Calculations on Ge on Al's site next to a vacancy of Al in wurtzite AlN (space group P63mc) (charge +1, spin 3/2, about Cs symmetry, nucleus: N with 3 Al at 1.88 Å, 3.48 Å from the atom with the most spin) with PBEsol on HSE06 geometries yield an isotropic ¹⁴N hyperfine coupling a of 6.30 MHz, an axial ¹⁴N hyperfine coupling b (A∥ = a + 2b) of 10.2 MHz, a quadrupole coupling eQVzz/h of ¹⁴N of 4.44 MHz and a net spin on the atom (in its Voronoi cell) of 0.683 electrons.
Calculations on Ca on Ga's site next to Cd on Ga's site in wurtzite GaN (space group P63mc) (charge -1, spin 1/2, about Cs symmetry, nucleus: N with 2 Ga at 1.90 Å, 1 Cd at 2.18 Å and 1 Ca at 2.24 Å, with the most spin) with DD-PBE0 on HSE06 geometries yield an isotropic ¹⁴N hyperfine coupling a of 22.7 MHz, an axial ¹⁴N hyperfine coupling b (A∥ = a + 2b) of 33.4 MHz, a quadrupole coupling eQVzz/h of ¹⁴N of 4.13 MHz and a net spin on the atom (in its Voronoi cell) of 0.709 electrons.
Calculations on the boron-nitrogen pair (B_N–N_B) in h-boron nitride (space group P6₃/mmc) (at the measured lattice, charge +1, spin 1/2, about Cs symmetry, nucleus: N with 3 B at 1.41 to 1.46 Å, 2.92 Å from the atom with the most spin) with r2SCAN on HSE06 geometries (remark: in a test radical the isotropic part was over 25% off the all-electron value) yield an isotropic ¹⁴N hyperfine coupling a of 3.86 MHz and an axial ¹⁴N hyperfine coupling b (A∥ = a + 2b) of 3.30 MHz.